ordered Mg$_{0.25}$Hg$_{0.75}$O (space group I4/mmm) | LAK (remark: doubtful: it includes the strain energy of another functional's geometry) | formation energy per atom: -0.77 eV/atom
Nb$_2$Mo$_2$CN$_3$ (space group P3m1) | r²SCAN+SOC | formation energy per atom: -0.73 eV/atom
Ti$_3$Zn (space group Pm$\bar{3}$n) | GGA-PBEsol | formation energy per atom: -0.15 eV/atom
AgNi4Sn (space group F-43m) | TM | formation energy per atom: -0.01 eV/atom
SrMg$_2$SnSi (space group I4mm) | r²SCAN | formation energy per atom: -0.43 eV/atom
VNb$_5$N$_6$ (space group R32) | r²SCAN | formation energy per atom: -1.31 eV/atom
AgNb$_3$O$_8$ (space group C2/c) | MACE-MPA-0 (machine-learned potential) | formation energy per atom: -2.41 eV/atom
Nb$_4$SiCN$_2$ (space group Pmm2) | rev-vdW-DF2 (remark: doubtful: it includes the strain energy of another functional's geometry) | formation energy per atom: -0.55 eV/atom
Zn$_7$S$_6$Te (space group Imm2) | HSE | formation energy per atom: -0.90 eV/atom
Ca$_2$PdPtH$_8$ (space group C2/m) | PET-MAD-S 1.6 (machine-learned potential) | formation energy per atom: -0.42 eV/atom
Sr$_2$ScLaIr (space group P4/mmm) | r²SCAN | formation energy per atom: 0.03 eV/atom
Y$_3$ScC$_2$S$_2$ (space group P3m1) | optB88-vdW | formation energy per atom: -1.50 eV/atom
Y4SiGe3O14 (space group Pm) | r²SCAN | formation energy per atom: -2.99 eV/atom
Rb$_2$CdGeS$_4$ (space group I$\bar{4}$) | MACE-MPA-0 (machine-learned potential) | formation energy per atom: -0.84 eV/atom
MgZnSi$_2$As$_4$ (space group Pc) | DFT-LDA | formation energy per atom: -0.22 eV/atom
Ag$_2$ZnSnS$_2$Se$_2$ (space group Fmm2) | HSE | formation energy per atom: -0.46 eV/atom